With r²SCAN+rVV10, we obtain for trigonal Be5Sb2Br4 (P31m, trigonal) a total magnetic moment per atom of 0.00 μB per atom.